DFT results

HSE06+D3 gives Hf2PtS6 (space group P-3m1) (+1% uniaxial strain along [11-20]) a lowest optical phonon at the zone centre (negative if imaginary) of 16.02 cm⁻¹. HSE06 hybrid DFT predicts that CaAu₂In₂ (space group I4/mmm) (remark: doubtful: it includes the strain energy of another functional's geometry) has a formation energy of -0.49 eV/atom. rVV10 gives NbOIBr2 (space group C2) a lowest optical phonon at the zone centre (negative if imaginary) of 34.80 cm⁻¹. HSE06 hybrid DFT predicts that AlB2-type LuB2 (space group P6/mmm) (remark: doubtful) has a highest zone-centre vibration of the computed cell of 743.8 cm⁻¹. SG4 predicts that TiVMoRu (space group F4̄3m) has a volume of 14.1 Å³/atom. Stillinger-Weber (force field) predicts that ordered Cd₀.₆Zn₀.₄Se₀.₄Te₀.₆ (space group Imm2) has a lowest optical phonon at the zone centre (negative if imaginary) of 42.40 cm⁻¹. rVV10 predicts that SnPt₃S₈ (space group C2/m) has a volume of 20.3 Å³/atom. DFT (PBEsol) gives AlLaCu (space group P4/nmm) a volume of 20.3 Å³/atom. DFT (PBEsol) gives Au2InSn2Sb (space group P-4m2) a resistivity at 300 K of 20.0 μΩ cm. HSE06 hybrid DFT predicts that La2Rh4Zn5In (space group Cmmm) has a formation energy of -0.64 eV/atom. HSE06 hybrid DFT gives Ca₄PSbBr₂ (space group P2/m) (on the lattice of Ca4PAsBr2) a computed band gap of 1.38 eV. PET-OMat-S (machine-learned potential) predicts that KAuC2 (space group P42/mmc) has a volume of 26.4 Å³/atom. PET-MAD-S 1.6 (machine-learned potential) gives TaCu3 (space group Fm-3m) a volume of 13.2 Å³/atom. HSE06 hybrid DFT predicts that Ta4Nb5 (space group P-3m1) has a computed band gap of 0.00 eV. B1WC gives InGa3P3As (space group Amm2) (+1% uniaxial strain along [001]) a computed band gap of 1.73 eV. r2SCAN meta-GGA gives ordered Y₃GeTe₁.₅Se₀.₅ (space group C2) a mean distance from Te to its 6 nearest neighbours of 3.098 Å and a mean distance from Se to its 6 nearest neighbours of 3.002 Å.